ordered SrSnAs0.5P0.5 [P4mm] / r2SCAN+rVV10 / electronic DOS at the Fermi energy 0.28 per eV per atom
Ta2MnB2 [Immm] / r2SCAN / electronic DOS at the Fermi energy 0.45 per eV per atom
Sc3PSe2 [C2/m] / r2SCAN / electronic DOS at the Fermi energy 0.47 per eV per atom
GaAl8 [I4/mmm] / r2SCAN / electronic DOS at the Fermi energy 0.37 per eV per atom
Hf2Mn2In [Cmmm] / r2SCAN / electronic DOS at the Fermi energy 0.69 per eV per atom
Ca3Rh9Sn3Si2 [P-62m] / r2SCAN / electronic DOS at the Fermi energy 0.36 per eV per atom
Y2CoP [P2_1/m] / r2SCAN / electronic DOS at the Fermi energy 0.34 per eV per atom
GdNiC2 [Amm2] / r2SCAN / electronic DOS at the Fermi energy 0.25 per eV per atom
TiVWMo [F-43m] / r2SCAN / electronic DOS at the Fermi energy 0.81 per eV per atom
Sc2TiTaN4 [P2/m] / r2SCAN / electronic DOS at the Fermi energy 0.34 per eV per atom
Zr2Co [Cmcm] / r2SCAN / electronic DOS at the Fermi energy 0.83 per eV per atom
La4Rh2Ga [Cc] / r2SCAN / electronic DOS at the Fermi energy 0.82 per eV per atom